Simulation summary

r2SCAN+rVV10 with HSE06 band edges predicts that the Cu3TaS4 (110)/SbI3 (01-12) heterojunction has a valence band offset Ev(Cu3TaS4) − Ev(SbI3) of 0.728 eV and a conduction band offset Ec(Cu3TaS4) − Ec(SbI3) of 1.39 eV.